First-principles data

tetragonal CaZn2Al2 in I4/mmm, no. 139 | r²SCAN | volume: 19.0 Å³ per atom
hexagonal Dy2CoAs2 in P63/mmc, no. 194 | r²SCAN | volume: 20.4 Å³ per atom